First-principles data

| compound | system | method | remark | Arrhenius E<sub>a</sub> for molecular desorption at 250 °C [eV] | log10 of the first-order rate constant for molecular desorption in s⁻¹ at 150 °C | log10 of the first-order rate constant for molecular desorption in s⁻¹ at 250 °C | log10 of the first-order rate constant for molecular desorption in s⁻¹ at 350 °C |
|---|---|---|---|---|---|---|---|
| pristine Cu(111) | RuO4 adsorbed on a full inhibitor layer of 3-hexyne (bound by hexyne → C6H9* + ½ H2; 2.7 per nm²), less one molecule per cell,, 1.48 nm² of surface per supercell | transition-state theory on optB88-vdW//r2SCAN+rVV10 | not checked against measurements; with estimated vibrations | 2.63 | -14.3 | -8.3 | -4.3 |